First-principles data

When the (12-1) surface of MgGa2Te2Se2 (C2) is calculated with r²SCAN+rVV10, the surface energy γ is 0.57 J/m2.
We ran DFT-r2SCAN on BiSbO4 (No. 52) and found that its calculated VBM–CBM gap is 3.22 eV.
We ran DFT-r2SCAN on SmFe2Co2B (Cmm2) (remark: 4f levels left out) and found that its calculated VBM–CBM gap is 0.00 eV.
We ran DFT-r2SCAN on a (010)-oriented Ag2FeSnSe4 surface (No. 31) and found that its surface energy γ is 0.17 J/m2.
When Ti4MoCo (No. 65) is calculated with DFT-r2SCAN, the maximum local magnetic moment is 1.26 μ_B, the saturation magnetisation μ_0M_s is 0.40 T, the unsigned degree of spin polarisation at EF is 10 % and the E(lowest non-FM order) − E(FM) is 34 meV per magnetic atom.
When La2InN (No. 194) is calculated with a search for surface states (r²SCAN, from the crystal's gap and with no slab) (remark: with no slab calculated), the calculated band gap of the surface at the semilocal level is 0.00 eV.
When NaCl-type AgF (spin-restricted) is calculated with DFT-r2SCAN, the crystal density is 7.07 g/cm^3, the cohesive energy Ec is 3.01 eV/atom and the N(EF) is 0.055 per eV per atom. Experimentally, AgF (Fm-3m) has a density of 7.076 g/cm³ (293 K) and a cohesive energy of 136 kcal/mol, or 2.95 eV per atom (six-coordinate structure).
We ran DFT-r2SCAN on SrLaMgRuO6 (No. 4) and found that its maximum local magnetic moment is 1.52 μ_B, its saturation magnetisation μ_0M_s is 0.00 T and its E(lowest non-FM order) − E(FM) is -31 meV per magnetic atom.
We ran RPBE on a (301)-oriented ZrPd4Au4 surface (No. 139) (remark: on (301), with the saddle 0.38 eV below the gas) and found that its RPBE energy barrier for dissociative chemisorption of H2S(g) is 0.00 eV.
When Ca8PbZn7O16 (No. 8) is calculated with DD-r²SCANH with spin-orbit coupling, the calculated VBM–CBM gap is 3.47 eV.
When AgO (No. 131) is calculated with DFT-r2SCAN, the E_form is -0.16 eV/atom. In experiments on AgO (P21/c), the formation enthalpy is -0.0629 eV/atom (298 K).
We ran r²SCAN+rVV10 on Ba4DyO(BO3)3 (No. 8) and found that its cell volume per atom is 15.8 Å^3/atom.
When Al2SeO6 (No. 58) is calculated with DFT-HSE06, the calculated VBM–CBM gap is 4.86 eV.
When YCrTeO6 (No. 163) is calculated with r²SCAN+U, the net magnetization is 0.00 μB per atom.
We ran DFT-r2SCAN on a (010)-oriented double perovskite Ca2CrTaO6 surface and found that its surface energy γ is 1.61 J/m2.
When Ag2PbP2O7 (No. 2) is calculated with DFT-HSE06, the calculated lowest direct bandgap is 4.16 eV and the calculated band gap with SOC is 3.94 eV.
We ran DFT-r2SCAN on Zr5Al3 (No. 140) (remark: the magnetic order is undecided) and found that its net magnetization is 0.32 μB per atom.
We ran DFT-r2SCAN on the (1-10) surface of MnGa2 (P-1) and found that its surface energy γ is 0.87 J/m2.
When AlV3O9 (No. 15) is calculated with r²SCAN+U, the B0 is 49 GPa.
We ran r²SCAN+rVV10 on a (103)-oriented MgGa2SnAs4 surface (No. 121) and found that its surface energy γ is 0.82 J/m2.
When orthorhombic ZnGeN2 (No. 33) is calculated with DFT-PBEsol, the net magnetization is 0.00 μB per atom.
When Sc6GeS3 (C2/m) is calculated with DFT-r2SCAN, the cell volume per atom is 20.7 Å^3/atom.
We ran the study of doping limits (r²SCAN, against HSE06's band edges) on AgHg2GaS4 (No. 121) and found that its n-type doping limit below the CBM is -0.19 eV and its lowest Fermi level attainable by p-type doping, referenced to the VBM is 0.54 eV.
We ran DFT-r2SCAN on Ba4Cu2O7 (No. 65) and found that its net magnetization is 0.00 μB per atom.